First-principles data

Within HSE06-D3(BJ)//r2SCAN+rVV10 with a CCSD(T) cluster correction, the etch step (*O)SiF2(CH3) + HF(g) + NH3(g) → *OH + NH3(g) + SiF3(CH3)(g) (HF breaking the last Si-O back bond, with NH3 as the proton's relay) on α-cristobalite SiO2(101) surface with 4.9 single silanols/nm² (1.63 nm² surface cell) (remark: not checked against measurements) is found to have a reaction energy ΔEr (free reactants → free products) of 0.09 eV, an E(adsorbed products) − E(separated reactants) of -0.98 eV and an E(both gaseous products desorbed) − E(both adsorbed) of 1.07 eV.
Within r2SCAN+rVV10, the reaction O-H* + AlMe3 → O-AlMe2* + CH4 (first ligand exchange) on Ge(100)-(2×1) with OH-Ge-Ge-H dimers, all oriented the same way along the row (1.28 nm² surface cell) (remark: this method missed its lab check on barriers) is found to have a transition-state energy relative to the adsorbed state of 0.82 eV, an apparent activation energy (TS relative to the separated reactants) of -0.68 eV and an Ea,rev (from adsorbed products) of 2.03 eV.
The band of the antisymmetric Mo-O stretch of O bonded to three Mo (the lower in wavenumber of 2 such; one mode per cell) at the reacting site after the step OH* → O* + H* (earlier: OH is adsorbed alone) on pristine Mo(110) (cell area 1.1 nm²) was studied in r2SCAN+rVV10 (remark: not checked against measurements; the product may have lower forms), where its IIR per cell (E ⊥ surface) equals 0.0 km/mol.
Within r²SCAN, a Si vacancy with added H near the interface of amorphous SiO2 on amorphous InGaZnO4 (1.8 Å into the a-SiO2 from interface 1) (remark: one site in one model; includes a wider rearrangement of the stack; a broken-symmetry spin state; not checked against measurements) is found to have an energy gain on capture of a free H atom (positive if bound) without change of the charge state +2 of 4.40 eV.
C on O's site next to N on O's site in monoclinic ZrO2 (space group P21/c) (charge 0, spin 1/2, on the O site with 4 Zr at a mean 2.21 Å and the O site with 3 Zr at a mean 2.09 Å, about C1 symmetry, nucleus: Zr with 5 O at 2.05 to 2.20 Å, 1 N at 2.11 Å and 1 C at 2.17 Å, 2.11 Å from the atom with the most spin) was studied in PBEsol on HSE06 geometries (remark: this charge is never the stable one; the sign means little, as η is near 1), where its ⁹¹Zr quadrupole coupling constant CQ equals -27.8 MHz.
An O atom (bonded to 1 In and 3 Ga; 2.90 Å from the defect) at an O vacancy holding one H (charge +1; as H on metal; the missing O was bonded to 2 In and 2 Ga; nearest metals Ga at 1.8 Å, In at 2.2 Å, Ga at 2.3 Å, In at 2.4 Å and Ga at 3.4 Å) in amorphous In-Ga-O with In:Ga = 2:1 was studied in LAK on r2SCAN geometries (remark: such values missed their lab check; a learned potential made the glass; the structure isn't a minimum in HSE06), where its NQCC C_Q for ¹⁷O equals 4.86 MHz.
layered hexagonal (held flat) AlN with Zn on 16.7% of the cation sites and Hf on 16.7% of the cation sites (clamped to the wurtzite phase's (0001) plane at -2% biaxial strain, one quasi-random Al32Zn8Hf8N48 cell) was studied in LDA (remark: not checked against measurements), where its unit-cell parameter a equals 3.129 Å and its lattice constant c equals 4.695 Å.
Within r2SCAN+rVV10, an F atom (bonded to Hf of the surface; accepting an H bond from O) of reacted XeF2 (split into Xe (with no bond to the surface) and 2 × F (on Hf)) on hydroxylated monoclinic HfO2(001) surface (7.6 bridging OH/nm²) (adsorbed at a surface density of 0.95 × 10¹⁴ per cm²) (remark: other products may be lower) is found to have a fluorine–hafnium bond distance to the surface of 2.02 Å, a length of the hydrogen bond accepted from oxygen, measured between H and the acceptor of 1.96 Å and a vertical position with respect to the top non-H surface atom prior to adsorption of 0.4 Å.
Within HSE06 on r2SCAN geometries, an In atom (bonded to 7 O; to 5 O without the defect; 2.57 Å from the defect) at interstitial H (charge +1; as a hydroxyl; nearest metals Ga at 2.4 Å, In at 2.6 Å, In at 2.7 Å, In at 2.9 Å and Ga at 3.1 Å) in amorphous In-Ga-O with In:Ga = 1:2 (remark: such values missed their lab check, which had only other elements; a learned potential made the glass) is found to have a C_Q(¹¹⁵In) of 173 MHz.
Within optB88-vdW on rev-vdW-DF2 geometries, an ordered monolayer of the alkene C14H28 (Si-H* + R-CH=CH2 → Si-CH2CH2R*, R = dodecyl) on H-passivated Si(110) surface with one H per top-layer Si (3.19 molecules per square nanometre, with 2 in the computational cell) (remark: this kind of calculation missed its lab check; such changes were mostly too negative) is found to have a WF shift vs. uncoated substrate (flat-band vacuum-level step) of -0.53 eV.
An H atom (neighbours Zn at 1.58 Å (which has 2 O), Ga at 1.85 Å (4 O); nearest O at 2.48 and 2.56 Å) at an O vacancy with one H 2.4 Å away (charge 0; as H on metal; the missing O was bonded to 1 Ga and 3 Zn; the metals nearest to the vacant site are Ga at 1.7 Å, Zn at 2.1 Å, Zn at 2.1 Å, Zn at 2.5 Å and Ga at 3.2 Å) in amorphous Ga-Zn-O with Ga:Zn = 1:5 was studied in r²SCAN (remark: a learned potential made the glass; this form is never the stable one in HSE06), where its s-like net spin within the atom's PAW radius equals 0.011 electrons.
The reaction Si-O + HBr → Si-Br + H-O of one molecule with one Si-O bond in Si30C10O55H30 model of organosilicate glass (SiCOH) with a methyl-to-silicon ratio of 1:3 (scission of a representative 1.63 Å bond, with 3 O and 1 C around the attacked silicon and 2 Si subtending 144° at the leaving oxygen) was studied in transition-state theory on r2SCAN+rVV10 (remark: not checked against measurements; the glass is a bond-switching model; the attacked bond doesn't fully break; a higher saddle may lie on the way; no tunnelling or back reaction), where its log10(A/s⁻¹) at 25 °C (ZPE term included in A) equals 11.1, its base-10 logarithm of the unimolecular rate constant in s⁻¹ for reaction of the pre-reactive complex at 400 °C equals 0.5, its log₁₀ of the pseudo-first-order rate constant per bond in s⁻¹, in equilibrium with gas at 1 bar and 400 °C equals -7.0, its log10(A/s⁻¹) at 400 °C (ZPE term included in A) equals 11.8, its base-10 logarithm of the unimolecular rate constant in s⁻¹ for reaction of the pre-reactive complex at 900 °C equals 5.5 and its log₁₀ of the pseudo-first-order rate constant per bond in s⁻¹, in equilibrium with gas at 1 bar and 900 °C equals -1.6.